First-principles data

compound; space group; case; theory; result
RuTlOCl4; -; sheet; PBEsol; work function φ 6.47 eV
Ru2PtAl3; -; (101) slab, roughly 11 Å in thickness, a {310} face of the cubic parent, outermost aluminum substituted with germanium; HSE06; work function φ 4.37 eV
Ge7S2SeTe4; Cm; -; HSE06; "theoretical largest gap near E_F 0.687 eV; theoretical E_gap (HOMO-LUMO) 0.687 eV"
BeZnS2; Pmn21; -; PBEsol; static k value 8.3